{"formula": "monoclinic HfO2", "sg": "P21/c", "case": "S on O's site next to Sr on Hf's site, charge +2, at a 3-fold site of O, C1 symmetry", "xc": "HSE06 at r2SCAN's lattice", "mean distance from S to 2 O neighbours (for the defect's S) [Å]": 1.630}
{"formula": "alpha-cristobalite SiO₂ (101) surface carrying 4.9 × 10¹⁴ single silanols/cm²", "case": "band of the O-C stretch of CH2 bonded to C and O (mixed with the bend of OH bonded to Si; the higher in wavenumber of 2 such; one mode per cell) at the reacting site after the step O-HfCl3* + glycol → O-HfCl2(OCH2CH2OH)* + HCl (earlier: HfCl4 binds at O-H and loses Cl as HCl), lateral cell size 1.6 nm²", "xc": "GGA-PBEsol", "remark": "not checked against measurements; another conformer than in r2SCAN+rVV10; the product may have lower forms", "infrared intensity (per cell, field normal to the surface) [km/mol]": 3.4}